Calculated properties

GaLaMn (P4/nmm) by HSE (remark: not the ground state; doubtful) => elastic modulus C44 26.57 GPa, VRH Poisson's ratio 0.263, longitudinal acoustic velocity (polycrystalline average) 4.011 km/s, vt (polycrystal) 2.275 km/s, Debye temperature ΘD from the average sound velocity 259.2 K
BiI6KSr (P312) by r²SCAN => mass density 4.140 g/cm^3, avg. NN distance rNN 3.173 angstrom, lattice parameter a 8.179 angstrom, lattice parameter c 7.596 angstrom, avg. NN distance at the Sr site (6 neighbors) 3.281 angstrom
wurtzite boron phosphide by RPA@r²SCAN => formation enthalpy -0.50 eV/atom [measured: BP (cubic, F-43m): formation enthalpy -27.6 kcal/mol (298 K)]
Be2Ge2P3Sb (C2) by DD-r²SCANH => theoretical lowest direct band-gap energy E_dir 1.451 eV
L12 CrPt3 by v2-sregTM => net spin moment 0.69 μ_B/atom [measured: saturation moment per atom 0.545 μB (Cu3Au type, 0 K, ordered state)]
MgS4Sr (I222) by RPA@r²SCAN => formation enthalpy -1.40 eV/atom
CNTaTi (Pmm2) by PET-OMat-S (machine-learned potential) => formation enthalpy -0.76 eV/atom
Au2LaP2Sr (P-3m1), -3.6% uniaxial strain parallel to [11-20] by GGA-PBEsol => lowest zone-center optical phonon frequency (negative if imaginary) 56.30 1/cm